free-standing (011) slab of polar orthorhombic (Pca21) Hf0.5Zr0.5O2 with 8 cation layers, polar axis along c, alternating Hf and Zr planes, 1 NH3 adsorbed per 37 Å² surface cell on each side | r²SCAN+rVV10 (remark: not checked against measurements; it may have no barrier to the lower form; only metastable) | mean length of the bonds from OH to its 2 coordinating metal ions at the negative polar termination: 2.21 angstrom | mean Bader charge on OH bonded to 2 cations at the negative polar face: -0.70 e
a free-standing (111) film of 3 cation layers cut from polar orthorhombic (Pca21) ZrO2, polar axis c, with 1 × (OH⁻ added on the positive face and H⁺ added on the negative face) per 46 Å² cell | r²SCAN+rVV10 (remark: not checked against measurements) | average M–OH distance for OH bridging 2 metal centers on the P+ side: 2.27 angstrom | average QTAIM charge of OH with 2 cation neighbors at the surface with positive polarization charge: -0.70 e
free-standing (111) slab of polar orthorhombic (Pca21) HfO2 with 5 cation layers, polar axis [001], coverage of 1 H2O per 45 Å² on each face, with 1 H⁺ per 45 Å² shifted from the positive face to the negative face | r²SCAN+rVV10 (remark: not checked against measurements) | mean length of the bonds from OH to its 2 coordinating metal ions at the negative polar termination: 2.14 angstrom | mean Bader charge on OH bonded to 2 cations at the negative polar face: -0.69 e